Computed values

Mn<sub>7</sub>Fe(PO<sub>4</sub>)<sub>12</sub> in P1
functional: r2SCAN+U
⟨V<sub>Bader</sub>⟩(Mn): 6.5 Å3
⟨V<sub>Bader</sub>⟩(Fe): 6.9 Å3
⟨V<sub>Bader</sub>⟩(P): 2.8 Å3
⟨V<sub>Bader</sub>⟩(O): 14.4 Å3

K2LaAcS4 in P2/m
functional: r2SCAN+rVV10
computed energy band gap: 3.02 eV

safflorite (cobalt diarsenide) in Pnnm
functional: DFT (r2SCAN)
elastic constant C<sub>44</sub>: 77.3 GPa
elastic constant C<sub>55</sub>: 134 GPa
elastic constant C<sub>66</sub>: 145 GPa

SrLa<sub>2</sub>Te<sub>3</sub> in Immm
functional: r2SCAN+rVV10
density of states at the Fermi level with spin-orbit coupling: 0.50 per eV per atom

CaScAu<sub>2</sub>Si<sub>2</sub> in P-6m2
functional: DFT (r2SCAN)
real part of the dielectric function at 633 nm: 8.0
imaginary part of the relative permittivity at 633 nm: 12

CaAu<sub>4</sub>Ge in Pmma
functional: DFT (r2SCAN)
partial DOS of Ca 3d states at E<sub>F</sub> per eV and Ca atom: 0.29
partial DOS of Au 5d states at E<sub>F</sub> per eV and Au atom: 0.097
partial DOS of Ge 4s states at E<sub>F</sub> per eV and Ge atom: 0.030
partial DOS of Ge 4p states at E<sub>F</sub> per eV and Ge atom: 0.71

RbMnRu2O8 in P-1
functional: DFT (r2SCAN)
magnetization M: 0.00 Bohr magnetons per atom

CeHgV<sub>2</sub>O<sub>8</sub> in I-4m2
functional: DFT (r2SCAN)
electron effective mass: 44.00 mₑ

Y<sub>2</sub>InBi in Cmcm
functional: r2SCAN+rVV10
volume per atom: 29.7 Å^3/atom

C15b ZrNi<sub>5</sub>
functional: DFT (r2SCAN)
mean Bader effective charge Q<sub>B</sub> of Zr: 1.70 e
mean Bader effective charge Q<sub>B</sub> of Ni: -0.34 e

CaPd<sub>3</sub>Pt<sub>2</sub> in P6/mmm
functional: DFT (r2SCAN)
plasma frequency ω<sub>p</sub>: 5.11 eV
root mean square (RMS) electron velocity on the Fermi surface: 4.81 ×10⁵ m/s
ρλ: 9.69 ×10⁻¹⁶ Ω m²
smallest principal plasma frequency: 4.22 eV
highest plasma frequency ω<sub>p</sub> in any direction: 6.54 eV
product of bulk resistivity and mean free path (ρ<sub>0λ</sub>) along the optimal axis: 6.13 ×10⁻¹⁶ Ω m²

Au2InGa3 in P-1
functional: DFT (r2SCAN)
ΔE<sub>f</sub>: -0.15 eV atom⁻¹

Sr<sub>3</sub>B<sub>2</sub>N<sub>4</sub> in P2<sub>1</sub>2<sub>1</sub>2<sub>1</sub>
functional: DFT (r2SCAN)
nearest-neighbour bond length d(B–N): 1.33 angstrom
nearest-neighbour bond length d(Sr–N): 2.53 angstrom

MgPtTe<sub>2</sub> in Immm
functional: r2SCAN+rVV10
G: 20.4 GPa
Young's modulus: 49.8 GPa
Poisson's ratio: 0.22
ρ: 7.33 g/cm3
bulk modulus (K): 24.7 GPa
universal anisotropic index: 3.5

Nb2W3B2 in C2/m
functional: DFT (r2SCAN)
elastic constant C<sub>11</sub>: 371 GPa
elastic constant C<sub>12</sub>: 223 GPa
elastic constant C<sub>13</sub>: 237 GPa
elastic constant C<sub>22</sub>: 481 GPa
elastic constant C<sub>23</sub>: 148 GPa
elastic constant C<sub>33</sub>: 493 GPa

Cs<sub>2</sub>Tl<sub>2</sub>CaCl<sub>6</sub> in C2/m
functional: r2SCAN+rVV10 shifted to the HSE06 gap
refractive index at 55° from [001] at a wavelength of 589 nm: 1.77
refractive index at 589 nm for light polarized along b: 1.80
real part of the refractive index at 589 nm with the electric field 33° off the a axis: 1.80